Computed values

compound; space group; case; functional; remark; result
HfZrO4; Pc; Cu on Hf's site, net spin 3 μB at charge +2 and 4 μB at charge +1, in a metastable form at charge +1; HSE06; "the same atoms are lower as another defect; one charge is never the lowest (negative U); such energies were too low in their lab check"; vertical emission energy for radiative capture of an electron by the defect in charge state +2 3.47 eV
monoclinic HfO2; P21/c; ruthenium interstitial, net magnetization 1 μB (q = -1), 0 μB (q = -2); DD-r2SCAN; "one charge is never the lowest (negative U); the host also self-traps holes; such values missed their lab check"; "vertical emission energy for radiative hole capture at charge state -2 4.34 eV; vertical optical transition energy for hole ionization at q = -1 6.32 eV"
monoclinic ZrO2; P21/c; Ru on Zr's site, net spin 3 μB at charge +1 and 2 μB at charge 0; DD-r2SCAN; such values missed their lab check; "vertical emission energy for radiative capture of an electron by the defect in charge state +1 2.86 eV; vertical excitation energy from the defect level to the CBM, initial charge state 0 4.56 eV"
wurtzite GaN; P63mc; Si on N's site, net spin 0 μB at charge +3 and 1 μB at charge +2; HISS; "it has rearranged away from the named sites; one charge is never the lowest (negative U); the same atoms are lower as another defect; such values missed their lab check"; "vertical emission energy for radiative capture of an electron by the defect in charge state +3 1.53 eV; vertical excitation energy from the defect level to the CBM, initial charge state +2 2.91 eV; vertical emission energy for radiative hole capture at charge state +2 1.15 eV; vertical optical transition energy for hole ionization at q = +3 2.53 eV"
Ge; -; manganese interstitial, net magnetization 5 μB (q = +2), 4 μB (q = +1); DD-r2SCAN; such values missed their lab check; "vertical emission energy for radiative capture of an electron by the defect in charge state +2 0.28 eV; vertical excitation energy from the defect level to the CBM, initial charge state +1 0.42 eV; vertical emission energy for radiative hole capture at charge state +1 0.28 eV; vertical optical transition energy for hole ionization at q = +2 0.43 eV"
diamond cubic Si; Fd-3m; Ge on Si's site next to interstitial H, net spin 1 μB at charge 0 and 0 μB at charge -1, in a metastable form at charge 0; r2SCAN; "one charge is never the lowest (negative U); such energies were too low in their lab check"; "vertical emission energy for radiative capture of an electron by the defect in charge state 0 0.41 eV; vertical excitation energy from the defect level to the CBM, initial charge state -1 0.64 eV; vertical emission energy for radiative hole capture at charge state -1 0.14 eV; vertical optical transition energy for hole ionization at q = 0 0.36 eV"
cubic C; Fd-3m; copper on a lattice site, net magnetization 3 μB (q = 0), 2 μB (q = -1); DD-r2SCAN; such values missed their lab check; "vertical emission energy for radiative capture of an electron by the defect in charge state 0 2.54 eV; vertical excitation energy from the defect level to the CBM, initial charge state -1 2.92 eV; vertical emission energy for radiative hole capture at charge state -1 2.67 eV; vertical optical transition energy for hole ionization at q = 0 3.04 eV"
β-Si3N4; P63/m; Pt on Si's site, net spin 1 μB at charge +1 and 0 μB at charge 0; HISS; such values missed their lab check; "vertical emission energy for radiative capture of an electron by the defect in charge state +1 4.81 eV; vertical excitation energy from the defect level to the CBM, initial charge state 0 6.14 eV; vertical emission energy for radiative hole capture at charge state 0 0.49 eV; vertical optical transition energy for hole ionization at q = +1 1.81 eV"
ZnO; -; vacancy on the oxygen sublattice paired with the hydrogen interstitial, total spin moment of 1 μB in the +2 charge state and 0 μB in the +1 charge state, with a metastable structure in the +1 charge state; HSE06; "one charge is never the lowest (negative U); the pair isn't bound at some charges; such energies were too low in their lab check"; "vertical emission energy for radiative capture of an electron by the defect in charge state +2 0.58 eV; vertical optical transition energy for hole ionization at q = +2 1.97 eV"
AlN; -; germanium at the nitrogen position, net magnetization 1 μB (q = 0), 0 μB (q = -1); r2SCAN; such energies were too low in their lab check; "vertical emission energy for radiative capture of an electron by the defect in charge state 0 1.77 eV; vertical excitation energy from the defect level to the CBM, initial charge state -1 3.14 eV; vertical emission energy for radiative hole capture at charge state -1 1.77 eV; vertical optical transition energy for hole ionization at q = 0 3.14 eV"
4H-SiC; P63mc; iron interstitial, total spin moment of 0 μB in the +2 charge state and 1 μB in the +1 charge state, with a metastable structure in the +1 charge state; HSE06; "a lower electronic state was found; such energies were too low in their lab check"; "vertical emission energy for radiative capture of an electron by the defect in charge state +2 1.53 eV; vertical excitation energy from the defect level to the CBM, initial charge state +1 2.35 eV; vertical emission energy for radiative hole capture at charge state +1 0.79 eV; vertical optical transition energy for hole ionization at q = +2 1.61 eV"
β-Ga2O3; C2/m; carbon at the oxygen position, on O bonded to 4 Ga at 2.01 Å on average, magnetization 1 μB per cell at charge -1 and 0 μB per cell at charge -2, not the lowest-energy form at charge -1; r2SCAN; "the host also self-traps holes; such energies were too low in their lab check"; vertical emission energy for radiative hole capture at charge state -2 1.56 eV